At the r²SCAN level, a neutral silver-site vacancy in BaMgAgGa in R3m (32-atom supercell) shows an electronic density of states near the Fermi level (within about 0.4 eV) of 0.582 states/eV per atom.